Calculated properties

When Li3Cr2VO6 in C2/m is calculated with r²SCAN+U, the V/N is 8.8 Å3/atom.

When monoclinic tricadmium tellurate is calculated with HSE, the V/N is 12.6 Å3/atom.